Q: What does HSE06 give for InSb5Te9 [P3m1, No. 156] (remark: doubtful: it includes the strain energy of another functional's geometry)?
A: The E_form is -0.17 eV atom⁻¹.

Q: What does r2SCAN+rVV10 give for the (11-20) surface of HgZn3S4 [P3m1] (9.6 Å film)?
A: The conduction band minimum below the vacuum level is 4.10 eV.

Q: What does SOGGA give for O_i^0 in HfTa3C2 [P63/mmc, No. 194] (48-atom host supercell, chemical potentials taken from the elemental phases) (remark: doubtful: it includes the strain energy of another functional's geometry)?
A: The formation enthalpy is -4.96 eV.

Task: estimate the r2SCAN+rVV10 result for a neutral Bi vacancy in Ba3ScBi2O9 [P-3m1] (30-atom cell).
Answer: N(E) within ~0.4 eV of EF 0.658 states/eV per atom

Task: estimate the HSE06 result for Se_N (site 3 of 4) in Hf5Zr2C3N4 [Cm, No. 8] (1 out of 12).
Answer: substitutional energy 3.57 eV

Q: What does r2SCAN give for Mg4PtCu [I422, No. 97]?
A: The N(E) within ~0.4 eV of EF is 0.375 states/eV per atom.

Task: estimate the PBEsol result for Y_La (3-fold site) in La5Pt2Sn [Fmmm, No. 69] (1 out of 20).
Answer: substitutional energy -0.09 eV

Task: estimate the BEEF-vdW result for Ag substituting for Pd in Co5Pd [P-3m1] (12.5% Ag).
Answer: N(E) within ~0.4 eV of EF 1.010 states/eV per atom, spin polarisation near the Fermi level -66.84 %, M_tot per cell 68.47 μ_B and maximum atom-resolved spin moment 1.812 μ_B

Task: estimate the vdW-DF-C09 result for a neutral N vacancy (site 2 of 3) in ScAl5N6 [P-4m2] (48-atom cell) (remark: doubtful).
Answer: M_tot per cell 0.412 μ_B and maximum atom-resolved spin moment 0.044 μ_B

Q: What does r2SCAN give for Fe_Pt in Cu3Au-type Pt3In (1 out of 24)?
A: The N(E) within ~0.4 eV of EF is 0.578 states/eV per atom, the spin polarisation near the Fermi level is -7.21 %, the M_tot per cell is 5.222 μ_B and the maximum atom-resolved spin moment is 3.530 μ_B.

Q: What does PET-OMat-S (machine-learned potential) give for W3Te4 [R-3, No. 148]?
A: The second-order elastic constant C44 is 29.35 GPa, the Poisson's ratio (Voigt–Reuss–Hill average) is 0.320, the longitudinal acoustic velocity (polycrystalline average) is 2.629 km/s, the polycrystalline transverse sound velocity is 1.352 km/s and the elastic Debye temperature θD is 151.6 K.

Task: estimate the LDA result for the (001) surface of Ti3Cu2Al4 [C2/m] (6.8 Å film).
Answer: WF 4.44 eV

Q: What does HSE06 give for the (100) surface of TiSnSb [Fddd] (8.2 Å film)?
A: The calculated Eg is 0.00 eV.

Task: estimate the r2SCAN result for the CsZnInP2(1 0 0) surface [C2/m, No. 12] (13.3 Å thin film).
Answer: calculated Eg 0.94 eV

Q: What does r2SCAN+SOC give for Pb_Mg (site 1 of 5) in Mg15Y [P-6m2, No. 187] (1 out of 45) (remark: doubtful: it includes the strain energy of another functional's geometry)?
A: The substitutional energy is -0.20 eV.

Task: estimate the rVV10 result for Ge substituting for Sn (site 1 of 2) in SnS2 [R-3m] (1 in 12).
Answer: substitutional energy 0.82 eV

Task: estimate the r2SCAN result for the (010) surface of ScInGa2N4 [C2/m] (7.8 Å film).
Answer: surface energy 2.11 J/m^2

Q: What does HSE06 give for the CrTaC2(1 1 0) surface [P4/mmm, No. 123] (8.6 Å thin film)?
A: The N(E) within ~0.2 eV of EF is 0.190 states/eV per atom, the spin polarisation near the Fermi level is 44.29 % and the maximum atom-resolved spin moment is 2.522 μ_B.

Task: estimate the PBEsol result for the TaIr4Al5(1 1 0) surface [P4/mmm, No. 123] (8.3 Å thin film).
Answer: WF 4.86 eV

Q: What does PBEsol give for the Ag2GeS3(0 0 1) surface [P21/c, No. 14] (11.7 Å thin film)?
A: The surface energy is 0.17 J/m^2.

Task: estimate the r2SCAN result for Va_Hf^0 in HfRh4Zn2Ga [P4/mmm, No. 123] (32-atom supercell).
Answer: average displacement of first-nearest-neighbor atoms away from the defect site -0.046 angstrom and largest displacement of a host atom 0.051 angstrom

Task: estimate the PBEsol result for S_O in double perovskite Ba2NiOsO6 (1 out of 24).
Answer: substitutional energy 3.19 eV

Task: estimate the vdW-DF2 result for a neutral Nb vacancy (site 1 of 2) in Ti3Nb2Ru6Al [Pmm2] (24-atom cell, from the pure elements) (remark: doubtful: it includes the strain energy of another functional's geometry).
Answer: formation enthalpy 0.77 eV

Task: estimate the SevenNet-0 (machine-learned potential) result for Ti2MnFe [P4/mmm, No. 123].
Answer: E_form -0.43 eV atom⁻¹

Task: estimate the r2SCAN result for InSnGaTe3 [Fmm2, No. 42] (remark: doubtful: the k-mesh, or the interpolation on it, may be too coarse).
Answer: a 6.175 angstrom and b lattice parameter 6.155 angstrom

Task: estimate the PBEsol result for the Fe3Co2Ni7(0 0 1) surface [C2, No. 5] (18.1 Å thin film) (remark: doubtful).
Answer: spin polarisation near the Fermi level -57.25 %

Task: estimate the r2SCAN result for the PbZrF6(1 1 0) surface [Cmme, No. 67] (15.6 Å thin film).
Answer: surface energy 0.40 J/m^2

Task: estimate the LDA result for F_i^0 in In4GaAl2As7 [R3m, No. 160] (42-atom host supercell, chemical potentials taken from the elemental phases) (remark: doubtful: it includes the strain energy of another functional's geometry).
Answer: formation enthalpy -2.49 eV

Q: What does HSE06 give for the (010) surface of InAl2P2As [Cm] (6.0 Å film)?
A: The ⟨dNN⟩ is 2.386 angstrom, the film thickness (nucleus to nucleus) is 4.491 angstrom and the minimum distance between any two atoms is 2.312 angstrom.

Q: What does PET-OMAD-S (machine-learned potential) give for Ir6TeS3 [R3] (remark: doubtful: the cell and its end members may not have kept one structure)?
A: The enthalpy of mixing ΔH_mix from the R32 end members Ir3Te2 and Ir3S2 is 29.85 meV per atom.

Q: What does HSE06 give for the PdAu3In2(1 0 0) surface [C2/m, No. 12] (17.8 Å thin film)?
A: The calculated Eg is 0.00 eV.

Task: estimate the PBEsol+D3(BJ) result for Sb_i^0 in CaSb3 [C2/m, No. 12] (Sb-rich limit, 32-atom supercell) (remark: doubtful: it includes the strain energy of another functional's geometry).
Answer: formation enthalpy 0.51 eV